transition-state theory with Eckart tunneling on PW6B95-D3(BJ)//ωB97X-D3(BJ) predicts that the gas-phase reaction SiCl3(CH2CH2CH3) + Si(NH2)3 → SiCl2(CH2CH2CH3) + SiCl(NH2)3 (second reactant: a molecular model of a K centre, which is a threefold Si with an unpaired electron; surface modeled: silicon nitride) (remark: not checked against measurements) has a log₁₀ of the rate coefficient in cm³ molecule⁻¹ s⁻¹ at 100 °C in the high-pressure limit of -19.6, a log₁₀ of the rate coefficient in cm³ molecule⁻¹ s⁻¹ at 200 °C in the high-pressure limit of -18.8, a log₁₀ of the rate coefficient in cm³ molecule⁻¹ s⁻¹ at 300 °C in the high-pressure limit of -18.2 and a log₁₀ of the rate coefficient in cm³ molecule⁻¹ s⁻¹ at 400 °C in the high-pressure limit of -17.8.
transition-state theory on r²SCAN+rVV10 gives one CH4 molecule on free-standing monolayer h-BN with a triangular nine-atom hole (six B and three N) whose 9 rim atoms each carry one H (remark: not checked against measurements; rough, by a factor of ten or more; no tunnelling) a log10 of the permeation rate per pore in s⁻¹ from the gas at 1 bar and 25 °C of 5.1, a log10(prefactor/s⁻¹) for single-pore barrier crossing from the gas (p = 1 bar, T = 25 °C) of 5.5, a log10 of the permeation rate per pore in s⁻¹ from the gas at 1 bar and 400 °C of 6.1 and a log10(prefactor/s⁻¹) for single-pore barrier crossing from the gas (p = 1 bar, T = 400 °C) of 6.3.